Calculated properties

Calculations on ordered Hf0.75Ti0.25N in Pm-3m with r2SCAN meta-GGA yield an average volume per atom of 11.1 Å³ per atom.
With DFT-LDA, we obtain for Al2B4N3As3 in Amm2 (remark: doubtful: the gap is so narrow that the bands may be inverted) a conduction-band effective mass of 0.55 m_0.